DFT results

YCuSn (Pnma) was studied in DFT (r2SCAN), where its number of electrons in occupied 5p states per Sn atom equals 3.4 and its normalized first moment of the occupied Sn 5p projected density of states about E_F equals -2.70 eV.

AgBi3O2(PO4)2 (P1) was studied in DFT (r2SCAN), where its number of electrons in occupied 4d states per Ag atom equals 9.9, its normalized first moment of the occupied Ag 4d projected density of states about the VBM equals -1.64 eV, its number of electrons in occupied 6s states per Bi atom equals 1.8, its normalized first moment of the occupied Bi 6s projected density of states about the VBM equals -8.75 eV, its number of electrons in occupied 6p states per Bi atom equals 1.3 and its normalized first moment of the occupied Bi 6p projected density of states about the VBM equals -4.59 eV.

RuIr3 (Pm-3m) was studied in DFT (r2SCAN), where its number of electrons in occupied 4d states per Ru atom equals 7.2, its normalized first moment of the occupied Ru 4d projected density of states about E_F equals -3.29 eV, its number of electrons in occupied 5d states per Ir atom equals 7.8 and its normalized first moment of the occupied Ir 5d projected density of states about E_F equals -3.98 eV.

monoclinic Au2CoLa6N (P21/c) was studied in DFT (r2SCAN), where its number of electrons in occupied 5d states per La atom equals 2.1, its normalized first moment of the occupied La 5d projected density of states about E_F equals -1.73 eV, its number of electrons in occupied 4f states per La atom equals 0.2, its normalized first moment of the occupied La 4f projected density of states about E_F equals -1.65 eV, its number of electrons in occupied 3d states per Co atom equals 8.0 and its normalized first moment of the occupied Co 3d projected density of states about E_F equals -1.60 eV.

La5RhIn2 (Pbam) was studied in DFT (r2SCAN), where its number of electrons in occupied 5d states per La atom equals 2.1, its normalized first moment of the occupied La 5d projected density of states about E_F equals -1.41 eV, its number of electrons in occupied 4f states per La atom equals 0.1, its normalized first moment of the occupied La 4f projected density of states about E_F equals -1.33 eV, its number of electrons in occupied 4d states per Rh atom equals 8.3 and its normalized first moment of the occupied Rh 4d projected density of states about E_F equals -2.80 eV.

Rh3Pt3Sn2 (Pmmm) was studied in DFT (r2SCAN), where its number of electrons in occupied 5p states per Sn atom equals 2.5 and its normalized first moment of the occupied Sn 5p projected density of states about E_F equals -4.70 eV.

hexagonal Mo13UP9 (P-6m2) was studied in DFT (r2SCAN), where its number of electrons in occupied 3p states per P atom equals 3.4 and its normalized first moment of the occupied P 3p projected density of states about E_F equals -5.24 eV.

orthorhombic Ir3TaTi2 (Pmma) was studied in DFT (r2SCAN), where its number of electrons in occupied 3d states per Ti atom equals 2.8, its normalized first moment of the occupied Ti 3d projected density of states about E_F equals -2.72 eV, its number of electrons in occupied 5d states per Ta atom equals 3.9, its normalized first moment of the occupied Ta 5d projected density of states about E_F equals -3.18 eV, its number of electrons in occupied 5d states per Ir atom equals 7.9 and its normalized first moment of the occupied Ir 5d projected density of states about E_F equals -3.53 eV.

tetragonal AuCo2Ta2 (P4/mbm) was studied in DFT (r2SCAN), where its number of electrons in occupied 5d states per Ta atom equals 4.1, its normalized first moment of the occupied Ta 5d projected density of states about E_F equals -2.95 eV, its number of electrons in occupied 3d states per Co atom equals 7.8, its normalized first moment of the occupied Co 3d projected density of states about E_F equals -2.37 eV, its number of electrons in occupied 5d states per Au atom equals 9.5 and its normalized first moment of the occupied Au 5d projected density of states about E_F equals -5.43 eV.

triclinic ReSrON2 (P1) was studied in DFT (r2SCAN), where its number of electrons in occupied 5d states per Re atom equals 4.5, its normalized first moment of the occupied Re 5d projected density of states about E_F equals -5.56 eV, its number of electrons in occupied 2p states per O atom equals 5.1, its normalized first moment of the occupied O 2p projected density of states about E_F equals -4.21 eV, its number of electrons in occupied 2p states per N atom equals 4.1 and its normalized first moment of the occupied N 2p projected density of states about E_F equals -4.46 eV.

Within r2SCAN+rVV10, monoclinic C14H8Cl2N2O2 (P21/c) is found to have a number of electrons in occupied 2p states per C atom of 2.6, a normalized first moment of the occupied C 2p projected density of states about the VBM of -5.17 eV, a number of electrons in occupied 1s states per H atom of 0.7, a normalized first moment of the occupied H 1s projected density of states about the VBM of -5.94 eV, a number of electrons in occupied 2p states per O atom of 4.5 and a normalized first moment of the occupied O 2p projected density of states about the VBM of -4.48 eV.

Within DFT (r2SCAN), tetragonal AlNi7Sb2As2 (I4/mmm) is found to have a number of electrons in occupied 5p states per Sb atom of 3.3, a normalized first moment of the occupied Sb 5p projected density of states about E_F of -3.77 eV, a number of electrons in occupied 4s states per As atom of 1.7, a normalized first moment of the occupied As 4s projected density of states about E_F of -11.45 eV, a number of electrons in occupied 4p states per As atom of 3.7 and a normalized first moment of the occupied As 4p projected density of states about E_F of -3.75 eV.